Crystal  Symmetry  System  Theory  Result
Fe3Li4Mn3O16Sb2  P1  -  HSE06, on the structure from r2SCAN+U  high-frequency dielectric constant ε_∞ 4.34
ordered Cd0.5Zn0.5S  P-4m2  (210) surface plane  DFT (r2SCAN)  specific surface energy 0.65 J m⁻²
CsCrO3F (caesium fluorochromate)  Cc  -  HSE06 with spin-orbit coupling  offset of the lowest direct bandgap above the fundamental bandgap (HSE06 hybrid functional with spin–orbit interaction) 0.00 eV; SOC-induced band gap narrowing (HSE06) 0.00 eV
PdSbZr  Pnma  (112) surface plane  DFT (PBEsol)  work function φ 4.39 eV